r²SCAN run on LaAu₂Ga₂ intermetallic (P4/nmm, tetragonal), neutral gallium-site vacancy finished: change of the net moment by a vacancy = 0.00 μB
RPBE run on MnFe₄SiB₂(001) slab (I4/mcm, tetragonal) finished: adsorption energy of H by RPBE = -0.39 eV, adsorption energy of S by RPBE = -2.24 eV, adsorption energy of H less that of S by RPBE = 1.85 eV
r2SCAN+U+rVV10 run on YCrO3 (Pnma) finished: density = 5.77 g/cm³, energy above competing phases = -73 meV/atom; vs experimental value: density = 5.78 g/cm³
a hydrogen-like model (on r2SCAN's band mass) run on In₄GeSe₄ (Pa-3, cubic), interstitial copper (remark: a hydrogen-like estimate) finished: defect's donor level, below the conduction-band bottom = 0.01 eV, defect's deepest level, from the nearer band edge = 0.01 eV
r²SCAN run on Gd₂NiRu₃ intermetallic (R-3m, rhombohedral) finished: formation energy = -0.3 eV/atom
r²SCAN run on ZrRh₂Cu intermetallic (P4/mmm, tetragonal) finished: net magnetic moment = 0.0 μB/atom
r2SCAN+D4 run on ScSe₂S (Cmcm, orthorhombic) finished: shear modulus = 31 GPa, Young's modulus = 79 GPa
r2SCAN+rVV10 run on silver cadmium gallium telluride AgCdGaTe₃ (Cm, monoclinic) finished: net magnetic moment = 0.0 μB/atom